Sc$_{2}$CuAgSe$_{4}$ (Cm, monoclinic)
functional: LDA
remark: doubtful: it includes the strain energy of another functional's geometry
excess enthalpy over a mechanical mixture of C2/m ScCuSe$_{2}$ and C2/m ScAgSe$_{2}$: 24.22 meV per atom